Calculated properties

Zn$_2$Cd$_3$S$_2$Se$_3$ [Cm] by Stillinger-Weber (force field) => average volume per atom 24.5 Å3/atom
SnSi3 [Fmm2] by GFN1-xTB (tight binding) => θ$_D$^el 311.3 K
3R graphite (C) by r2SCAN+rVV10 => lattice parameter a 2.457 Å, unit cell dimension c 10.03 Å [experimental value: a = 2.46, c = 10.06 Å (graphite, rhombohedral)]
chalcopyrite InCuS$_2$, (1 1 0)-oriented surface, 9.9 Å thick film by DFT-PBE => E$_{vac}$ − E$_{CBM}$ 4.50 eV [experimental value: InCuS2 (chalcopyrite, I-42d): electron affinity 4.04 eV]
BiSb$_3$Te$_6$ [Pm] by MACE-MPA-0+D3(BJ) (machine-learned potential) => lowest q = 0 optical phonon frequency ν$_{opt}$ (minus sign if imaginary) 46.20 cm-1
InAu [P4/mmm], (1 1 0)-oriented surface, 10.4 Å thick film by DFT-PBEsol (remark: doubtful) => mean density of states in a window of roughly ±0.2 eV centred on E$_F$ 0.291 states/eV per atom
NbTaC$_2$ [P4/mmm], neutral tantalum-site vacancy, 32-atom simulation cell, with respect to the elemental phases by DFT-PBEsol (remark: doubtful) => defect formation enthalpy ΔH$_f$ 4.77 eV
Nb2WCN2 [P3m1], (11-20) surface, 8.8 Å film by DFT-PBE => average nearest-neighbor distance ⟨d$_{NN}$⟩ 2.137 Å, separation of the film's two opposite outermost atomic planes 7.305 Å, shortest nearest-neighbor distance 2.021 Å
In [Im$\bar{3}$m], lead substitutional, site fraction 1/32 by DFT-r2SCAN => energy of substitution 0.11 eV
FeCo, (11$\bar{2}$0) thin film, approx. thickness 9 Å, Mn instead of the outermost Fe by DFT-PBE (remark: doubtful: the cells may differ in a second way, such as a distortion that only some of them made, so their differences needn't come from the stated change) => average nearest-neighbor distance ⟨d$_{NN}$⟩ 2.395 Å, vertical height h between the lowest and highest atoms 8.766 Å, nearest-neighbor distance between a substituted site and the rest of the film 2.493 Å
Nb$_2$PdS$_3$Se$_3$ [Cm], 2D form, 2L by rev-vdW-DF2 (remark: doubtful) => WF 5.61 eV
AlGa$_2$As$_3$ [Imm2], (1 0 0)-oriented surface, 4.0 Å thick film by DFT (LDA) => ionization potential 5.60 eV